## MoSiN₂ in #156, on the lattice of MoAlN2
HSE06 results
calculated electronic band gap: 0.0 eV